The Si-F pair ($\mathrm{Si_{La}}$–$\mathrm{F_{O}}$) in hexagonal lanthana in P$\bar{3}$m1, trigonal (charge +2, on the O site with 6 La at 2.73 Å, atom: O with 1 Si at 1.65 Å and 3 La at 2.65 to 2.85 Å, 1.7 Å from the defect) was studied in r²SCAN ΔSCF (remark: such values missed their lab check), where its ΔE$_B$(O 1s) relative to the same site in the perfect lattice equals 1.31 eV, its O 1s core-level binding energy shift relative to the average over O sites in the perfect crystal equals 1.44 eV, its initial-state O 1s binding-energy shift with respect to the corresponding site in the pristine crystal equals 0.71 eV and its screening contribution to the O 1s binding-energy shift with respect to the corresponding site in the pristine crystal equals 0.60 eV.
Al(CH$_3$)$_3$(ads) → Al(CH$_3$)$_2$(ads) + CH$_3$(ads) on Al$_3$Ta(110) (Al termination, I precoverage 5.7 nm⁻²) (surface cell area 1.4 nm²) was studied in r²SCAN+rVV10//rev-vdW-DF2 (remark: the same calculation in rev-vdW-DF2 missed its lab check on clean surfaces' barriers; the layer rearranges into a higher form than its reference, and a lower one may exist; it may split as it lands; only an estimate, as no saddle converged), where its forward barrier E$_a$,fwd, referenced to the adsorbed reactant equals 0.48 eV.
Within DFT-HSE06, a Sc substitutional on Al ($\mathrm{Sc_{Al}}$) in sapphire (aluminum oxide) (spin magnetic moments of 0 and 1 μB in charge states 0 and -1, respectively) (remark: from an extrapolated curve; such barriers missed their lab check, and real ones can be far lower) is found to have a Marcus electron-capture barrier, q = 0 of 0.10 eV.
Within DD-r²SCAN, O on C's site next to Sc on Si's site in 4H-SiC in P63mc (on the hexagonal site of C and the quasi-cubic site of Si, net spin 1 μB at charge 0 and 0 μB at charge -1) is found to have a mass-weighted displacement ΔQ between charge states 0 and -1 of 1.53 amu^½ Å and a maximum atomic displacement between charge states 0 and -1 of 0.23 Å.
Within rev-vdW-DF2, the reaction SiH3CH3* → CH3* + SiH3* on Si-terminated MnP-type RhSi(011) (axes b < a < c) precovered with 20.2 Rh per nm² (surface cell area 1.58 nm²) (remark: this method missed its lab check on clean surfaces' barriers; it may split as it lands; the path may rise further; only an estimate, as no saddle converged; further bonds break past the saddle) is found to have a forward barrier E$_a$,fwd, referenced to the adsorbed reactant of 0.03 eV.
Within r²SCAN+rVV10, a short-circuited TiN(111)/Hf$_{0.5}$Zr$_{0.5}$O$_2$(001)/TiN(111) capacitor with a polar Pca2_1 film and Ti-terminated electrodes (8 cation planes thick, ordered alloy, rock-salt TiN strained to fit the film, single domain, polarization counted from cubic fluorite, with Ga in place of all the outermost cations and 1/2 O removed for each outermost cation at its top interface, polarized toward the top interface, at the interface that the polarization points away from) (remark: not checked against measurements; an interface reacted) is found to have a d(outermost film cations–first electrode plane) of 2.80 Å, a Δz$_{buckling}$ (first electrode layer) of 0.14 Å, a Bader charge per unit area of the electrode half nearer the interface of 6.24 e/nm², a ⟨q$_{Bader}$⟩ of the film's outermost O atoms of -1.40 e and a z(outermost O) − z(outermost cations) in the film (z pointing outward) of 1.70 Å.
An In atom (bonded to 5 O; to 6 O without the defect; 3.65 Å from the defect) at interstitial H (charge -1; as H on metal; nearest metals Ga at 1.7 Å, Ga at 1.9 Å, Ga at 2.8 Å, Ga at 2.9 Å and In at 3.3 Å) in amorphous In-Ga-Zn oxide (In:Ga:Zn = 3:2:1) was studied in DFT-r2SCAN (remark: not checked against measurements; a learned potential made the glass; usually not the lowest form at this charge; without the cell's charged background, about 0.2 eV higher per unit of positive charge; with the core hole its sign may differ), where its In 1s BE shift (initial state only) vs. mean In BE of the defect-free film equals 0.11 eV and its initial-state In 1s core-level shift (CLS) from the same atom's binding energy in the pristine structure equals 0.08 eV.
The O-O pair ($\mathrm{O_{i}}$–$\mathrm{O_{i}}$) in ferroelectric orthorhombic hafnia (C1-symmetric defect at the 3-fold O site, q = -4) was studied in HSE06 at r²SCAN's lattice, where its average O–Hf bond length (3 bonds) for the defect O atom farther from its nearest Hf equals 2.059 Å and its mean O–Hf distance over 2 neighbors of the defect O with the shorter nearest-Hf distance equals 2.044 Å.